First-principles data

IrCu2Te6 (space group #162) by r²SCAN -> density 8.285 g/cm³, mean distance to the nearest neighbour 2.660 Å, lattice constant a 6.931 Å, lattice constant c 5.227 Å, mean distance from the Ir site to its 6 nearest neighbours 2.642 Å
HfZrTiN3 (space group #11) by r²SCAN -> density 8.988 g/cm³, mean distance to the nearest neighbour 2.203 Å, lattice constant a 5.491 Å, lattice constant b 3.155 Å, lattice constant c 7.670 Å, β of the conventional cell 90.11 °
Sr6AlGaO2 (space group P4/mmm), P4/mmm order with 33% unlike pairs by GGA-PBEsol -> density 4.123 g/cm³, mean distance to the nearest neighbour 2.750 Å
NbTaCu2Al4 (space group C2) by r²SCAN -> density 7.031 g/cm³, mean distance to the nearest neighbour 2.640 Å, lattice constant a 5.295 Å, lattice constant b 15.89 Å, lattice constant c 8.569 Å, β of the conventional cell 90.00 °